NaAlPo₂ (101) surface in I4/mcm, 8.0 Å film by DFT-PBEsol → E_surf 0.4 J/m2
Y₅Au₄Al (101) surface in P4/mmm, 13.9 Å film by DFT (r2SCAN) → E_surf 1.4 J/m2